First-principles data

At the DFT-PBEsol level, Al4P3As [Pmm2] (remark: doubtful) shows a hole mass (harmonic mean over directions) of 0.332 m_e. At the DFT-PBEsol level, tetragonal KLi₂PS₄ [I4̄2m] shows a hole mass (harmonic mean over directions) of 2.628 m_e, a shear modulus (Hill average) of 17.14 GPa, a Young's modulus (Hill average) of 43.44 GPa, an elastic constant C11 of 61.11 GPa and an elastic constant C12 of 26.91 GPa. According to DFT (r2SCAN), monoclinic ZrTi₂S₅Se [Cm] (remark: doubtful: the gap is so narrow that the bands may be inverted) has a hole mass (harmonic mean over directions) of 0.244 m_e. According to GLLB-SC, TiSi3C4 [Amm2] (remark: doubtful) has a hole mass (harmonic mean over directions) of 0.830 m_e. According to DFT-PBEsol, orthorhombic Cs₂InSb [Amm2] (remark: doubtful: the gap is so narrow that the bands may be inverted) has a hole mass (harmonic mean over directions) of 0.608 m_e. At the PBEsol+D3(BJ) level, monoclinic CsRbLi₄I₆ [C2/m] shows a hole mass (harmonic mean over directions) of 0.674 m_e. At the revTPSS level, rhombohedral ScInAl₂N₄ [R3m] shows a hole mass (harmonic mean over directions) of 0.669 m_e. At the r2SCAN+D3(BJ)-ATM level, MgLu2SiO6 [R-3] (remark: doubtful) shows a hole mass (harmonic mean over directions) of 2.244 m_e. At the r2SCAN+D3(BJ) level, monoclinic AsSeCl [P2₁/m] shows a hole mass (harmonic mean over directions) of 1.147 m_e. According to DFT-PBEsol, CaB2S4 [Cccm] (remark: doubtful) has a hole mass (harmonic mean over directions) of 0.608 m_e. At the GLLB-SC level, YGaP2 [P-4m2] shows a hole mass (harmonic mean over directions) of 0.751 m_e. At the DFT-PBEsol level, hexagonal BaHOI [P6₃mc] shows a hole mass (harmonic mean over directions) of 1.065 m_e, a shear modulus (Hill average) of 7.86 GPa, a Young's modulus (Hill average) of 21.58 GPa, an elastic constant C11 of 47.24 GPa and an elastic constant C12 of 23.76 GPa. According to hybrid DFT (HSE06), K2PdF3Br [Amm2] (remark: doubtful) has a hole mass (harmonic mean over directions) of 1.358 m_e. According to DFT (r2SCAN), tetragonal Na₂HgS₂ [I4/mmm] (remark: doubtful) has a hole mass (harmonic mean over directions) of 1.134 m_e. According to SCAN+rVV10, orthorhombic BeCd₂Zn₂Se₅ [Imm2] has a hole mass (harmonic mean over directions) of 0.286 m_e. At the DFT (LDA) level, trigonal ScNaTe₂ [P3̄m1] shows a hole mass (harmonic mean over directions) of 0.236 m_e. According to DFT (LDA), hexagonal PbZnSSe [P6₃mc] (remark: doubtful) has a hole mass (harmonic mean over directions) of 0.541 m_e. At the DFT-PBEsol level, rhombohedral ScAlN₂ [R3m] (at 8 gigapascals) (remark: doubtful) shows a hole mass (harmonic mean over directions) of 2.203 m_e. At the DFT-PBEsol level, hexagonal BaSr₅Zr₆O₁₈ [P6̄m2] shows a hole mass (harmonic mean over directions) of 1.762 m_e and a highest zone-centre vibration of the computed cell of 865.0 cm⁻¹. At the HLE17 level, orthorhombic B₄PAsSb₂ [Pmm2] shows a hole mass (harmonic mean over directions) of 0.256 m_e. According to DFT-PBEsol, Ba6Te2S3Se [C2] has a hole mass (harmonic mean over directions) of 0.506 m_e, a shear modulus (Hill average) of 21.91 GPa, a Young's modulus (Hill average) of 55.30 GPa, a Poisson's ratio (Hill average) of 0.262 and a longitudinal speed of sound in a polycrystal of 3.732 km/s. At the DFT (r2SCAN) level, KBeP [P63/mmc] shows a hole mass (harmonic mean over directions) of 0.416 m_e. At the DFT (r2SCAN) level, monoclinic NaAgLi₂ZrO₄ [Cm] (remark: doubtful) shows a hole mass (harmonic mean over directions) of 2.865 m_e. At the DFT (LDA) level, Sr2CaB2O6 [C2/m] (remark: doubtful) shows a hole mass (harmonic mean over directions) of 1.533 m_e.